BaCuSi (P4/nmm), (100) surface, 10.4 Å film by r²SCAN+SOC -> density of states within about 0.2 eV of the Fermi level 0.438 states/eV per atom
Co₂GeZn (P4/mmm, #123), (110) surface plane, t_film = 10.0 Å by HSE06 -> density of states within about 0.2 eV of the Fermi level 0.452 states/eV per atom
Y6BSe3S2 (C2/m), (010) surface, 11.7 Å film by rev-vdW-DF2 -> density of states within about 0.2 eV of the Fermi level 0.532 states/eV per atom
CuSc₃Si₂Zn₃ (P6̄2m, #189) by r2SCAN -> formation energy -0.6 eV per atom